First-principles data

* Ni2MnFe in #51, 2 + 2 superlattice: DFT (PBEsol) (remark: not the ground state) mean separation ⟨d⟩ between manganese and its 12 closest neighbors 2.459 angstrom